First-principles data

HfS₂Se₄Sn₂ in P3m1 was studied in PET-OMAD-S+D3(BJ) (machine-learned potential), where its bulk modulus equals 43 GPa.
Within MACE-MPA-0 (machine-learned potential), C₃Ge₃Pb₂ in Fmm2 is found to have a bulk modulus of 83 GPa.
Mg2Rh3In in Cmmm was studied in PBEsol, where its bulk modulus equals 145 GPa.
Mg₃Mo₂Rh₆W in Cmmm was studied in PBEsol, where its bulk modulus equals 177 GPa.
Within PBEsol+D3(BJ), CsLiTe in P-6m2 is found to have a bulk modulus of 22 GPa.
Within LDA, AsSc₂Se in P4/mmm is found to have a bulk modulus of 100 GPa.
Within HSE06, VPd2Cu in P4/mmm is found to have a bulk modulus of 177 GPa.
HfRhScZn in P4mm was studied in PBEsol, where its bulk modulus equals 121 GPa.
Within PET-OMat-S (machine-learned potential), CuSiY in P6̄2m is found to have a bulk modulus of 94 GPa.
Within SevenNet-0 (machine-learned potential), K₂O₆TeTi in Fm3̄m is found to have a bulk modulus of 144 GPa.
AlCu₂Pt in F4̄3m was studied in HSE06, where its bulk modulus equals 166 GPa.
Within PBEsol, K3Au2Br in P4/mmm is found to have a bulk modulus of 18 GPa.